Simulation summary

r2SCAN+D3(BJ) run on In₅Ga₃Te₂Se₆ (P1), substitutional bismuth on the selenium site (Bi(Se)) (site 3 of 6), 1/12 substitution finished: calculated largest Eg near the Fermi energy = 0.633 eV, calculated electronic gap between occupied and empty levels = 0.000 eV
r2SCANh run on SrSnF₆ (P312), substitutional tantalum on the tin site (Ta(Sn)), 1/6 substitution finished: calculated largest Eg near the Fermi energy = 6.718 eV, calculated electronic gap between occupied and empty levels = 1.004 eV, total spin magnetic moment of the cell = 1 μ_B, highest spin moment of any atom = 0.523 μ_B
optB88-vdW run on Pb₄Sn₃S₇ (R3m) finished: calculated largest Eg near the Fermi energy = 0.210 eV, calculated electronic gap between occupied and empty levels = 0.210 eV
PBE0 run on BaH₂O₇Br₂ (C2/c) finished: calculated largest Eg near the Fermi energy = 6.792 eV, calculated electronic gap between occupied and empty levels = 6.792 eV